Computed values

When a Ga atom (bonded to 4 O at 1.82 to 1.91 Å) (the higher in coupling of 2 such) in a-InGaZnO (In:Ga:Zn = 2:3:1) (defect-free, quenched sample 7) is calculated with r²SCAN with semicore states (remark: such values missed their lab check; a learned potential made the glass; the sign means little, as η is near 1), the ⁷¹Ga C_Q is 27.1 MHz. We ran HSE06 on the F–F complex (F(O)–F(O)) in rutile TiO2 [P42/mnm] (charge +1, spin 1/2, about C1 symmetry, nucleus: O with 3 Ti at 1.86 to 2.04 Å, 2.04 Å from the atom with the most spin) (remark: this charge is never the stable one; the sign means little, as η is near 1) and found that its C_Q(¹⁷O) is -1.26 MHz and its electric field gradient asymmetry parameter is 0.92. We ran r²SCAN+rVV10 on the reaction O-H* + O-Sn(NMe2)3* → (O)2Sn(NMe2)2* + HNMe2 (later ligand exchange; following O-H* + Sn(NMe2)4 → O-Sn(NMe2)3* + HNMe2; the grafted Sn is bonded to one O of the surface) on Si(100)-(2×1), with one OH and one H on each dimer, and every OH on the same side of the row (1.18 nm² cell) (remark: may be largely strain) and found that its length of the new tin–oxygen bond in the reaction product is 1.99 angstrom. When a Fe dopant on a Rh site (Fe(Rh)) in RhSi [Pnma] (rich limits set by the pure elements or spontaneous vacancies, ignoring other compounds) is calculated with optB86b-vdW on r²SCAN geometries (remark: not checked against measurements), the defect formation energy of dissolved Fe, Rh-rich chemical potentials, bulk Fe reference is 1.17 eV and the defect formation energy of dissolved Fe, Si-rich chemical potentials, bulk Fe reference is -0.40 eV. When Tc on Ge's site in rutile GeO2 [P42/mnm] (charge +2, spin 1/2, about D2h symmetry, nucleus: O with 3 Ge at 1.89 to 1.90 Å, 3.44 Å from the atom with the most spin, mean of 4 alike) is calculated with DD-PBE0 on HSE06 geometries, the a_iso(¹⁷O) is -5.34 MHz, the ¹⁷O anisotropic HFCC A_aniso (A∥ = A_iso + 2A_aniso) is -1.77 MHz, the C_Q(¹⁷O) is 8.25 MHz and the N↑ − N↓ in the atom's Voronoi cell is 0.009 electrons. We ran B3LYP-D4/C-PCM on the aqueous cleavage of the Si-N bond of SiCl(OH)2-NHSiH3 (a cluster model of nitride with leftover Cl) by H3PO4 with H3O⁺ (3 further explicit waters, etchant at 1 mol/L, its parts already together, associative path) (remark: this method missed its lab check; ωB97M-V's Si-N barriers are far below those from measured etch rates) and found that its Gibbs free energy increase at 25 °C between the two points that define the ωB97M-V barrier is 33.2 kJ mol⁻¹. We ran HSE06 ΔSCF on r²SCAN+rVV10 geometries on a C atom (bonded to 2 H, C and Zn; one of 2 alike) of intact adsorbed ZnEt2 on uncovered (100) face of Si0.5Ge0.5, reconstructed into asymmetric dimers with primitive (2×2) periodicity (coverage 0.82 per nm²) (remark: not checked against measurements; one random arrangement of the alloy; at best metastable, as a reacted form is lower) and found that its C 1s CLS relative to C bonded to 2 H, C and Zn in gas-phase DEZ is -1.64 eV. When the IrCl(CO)3* → Ir(CO)3* + Cl* elementary reaction on Si-terminated IrSi ((011) facet, axes b < a < c) with an H precoverage of 10.2 per nm² (1.57 nm² cell) is calculated with optB88-vdW//rev-vdW-DF2 (remark: the same calculation in rev-vdW-DF2 missed its lab check on clean surfaces' barriers; the layer rearranges into a higher form than its reference, and a lower one may exist), the E_a from the adsorbed reactant is 0.60 eV and the transition-state energy relative to that on the clean surface, both referenced to the gas phase is 1.14 eV.